First-principles data

Q: What does r²SCAN give for orthorhombic C₅H₁₂Cl₂N₂Pd (space group P2₁2₁2₁) (at 3 GPa)?
A: The mean electron mass is 5.13 m_e.